DFT results

HfTaAlC (P63mc) | PBEsol (remark: doubtful: it includes the strain energy of another functional's geometry) | energy relative to the P-3m1 order with 0% unlike pairs -38.82 meV/atom
TiTaAlC (P-6m2) | RPBE (remark: doubtful: it includes the strain energy of another functional's geometry) | energy relative to the P-3m1 order with 0% unlike pairs -33.80 meV/atom
HfVAlC (P-6m2), P3m1 ordering, 0% unlike pairs | vdW-DF-cx (remark: doubtful: it includes the strain energy of another functional's geometry) | energy relative to the P-3m1 order with 0% unlike pairs 5.999 meV/atom